Simulation summary

When a Ga atom (bonded to 3 O and 1 H; to 4 O without the defect; 1.71 Å from the defect) at an O vacancy holding one H (charge -1; as H on metal; the missing O was bonded to 1 Ga and 2 Zn; nearest metals Ga at 1.8 Å, Zn at 2.1 Å, In at 2.5 Å, Zn at 3.0 Å and Zn at 3.4 Å) in amorphous InGaZnO4 is calculated with r²SCAN (remark: such values missed their lab check; a learned potential made the glass; metals trap two of the electrons, and in HSE06 such forms are almost never as stable as charge +1; includes a lasting rearrangement of the glass), the ⁷¹Ga quadrupolar coupling constant C_Q is -14.7 MHz and the quadrupolar asymmetry parameter ηQ is 0.14.